First-principles data

Compound & Symmetry & Functional & Remark & net magnetic moment μ [μ_B/atom] \\
\hline
IrS4 & P21/c & r2SCAN+rVV10 & - & 0.00 \\
HoThNi₂ & #38 & r²SCAN & 4f moments left out & 0.00 \\
ThSc3As4 & Cmmm & r2SCAN+rVV10 & - & 0.00 \\
monoclinic SiTi$_8$ & C2/m & r²SCAN & the magnetic order is undecided & 0.00 \\
tetragonal CLa$_5$S$_4$ & I4/m & r2SCAN+rVV10 & - & 0.00 \\
rhombohedral Ca$_2$O$_6$SbY & R$\bar{3}$ & r²SCAN & - & 0.00 \\
V7Pt & Im-3m & r²SCAN & - & 0.00 \\
orthorhombic CdCl$_4$Li$_2$ & Imma & r²SCAN & - & 0.00 \\
orthorhombic Rh$_2$Sc$_6$Sn & Immm & r²SCAN & - & 0.00 \\
tetragonal Si$_3$Ti$_5$ & I4/mcm & GGA-PBEsol & - & 0.00 \\
tetragonal HgO & - & r²SCAN & - & 0.00 \\
orthorhombic In$_2$PbS$_4$ & Pnma & r2SCAN+rVV10 & - & 0.00 \\
trigonal Ba$_7$MnO$_{48}$Ru$_{16}$ & P31m & r²SCAN & the magnetic order is undecided & 0.07 \\
tetragonal AgTe$_2$Y & P$\bar{4}$2$_1$m & r²SCAN & - & 0.00 \\
tetragonal AlNaSe$_2$ & I$\bar{4}$2d & r2SCAN+rVV10 & - & 0.00 \\
CuHg2AlS4 & I-42m & HSE & - & 0.00 \\
tetragonal CuMnNiO$_4$ & P4$_3$22 & r2SCAN+U & - & 0.57 \\
tetragonal InScZr$_2$ & I4/mmm & r²SCAN & - & 0.00 \\
triclinic Ba$_2$FeNa$_2$O$_{18}$Si$_4$Ti$_3$ & P1 & r2SCAN+U & the magnetic order is undecided & 0.13 \\
monoclinic I$_8$In$_2$Si & C2/m & r2SCAN+rVV10 & - & 0.00 \\
monoclinic O$_7$W$_2$Y$_2$ & C2/m & r2SCAN+U & the magnetic order is undecided & 0.00 \\
Y3HfSb5 & P63/mcm & r2SCAN+rVV10 & - & 0.00 \\
Sc2Ni3Ge5 & Ibam & r²SCAN & - & 0.00 \\
monoclinic AgBO$_4$Zn$_2$ & P2$_1$/c & HSEsol & - & 0.00 \\